First-principles data

At the DD-r2SCAN level, Li on C's site in C [Fd-3m] (net spin 3 μB at charge 0 and 2 μB at charge -1) (remark: the spin is unsure) shows a mass-weighted displacement ΔQ between the charge states (0/-1) of 0.70 amu^½ Å and a largest displacement of an atom between the charge states (0/-1) of 0.14 Å.